With PET-OMat-S (machine-learned potential), we obtain for Mn3CuAu2Sn2 (Amm2) a mean atomic volume of 17.0 Å^3/atom.